{"formula": "a-InGaZnO4 (cooling rate 3 K/ps)", "case": "In atom (bonded to 6 O at 2.05 to 2.56 Å), pristine structure from quench run 3", "xc": "r2SCAN meta-GGA", "remark": "such values missed their lab check, which had only other elements; a learned potential made the glass", "quadrupole coupling C_Q of ¹¹⁵In [MHz]": -382, "field-gradient asymmetry η": 0.73}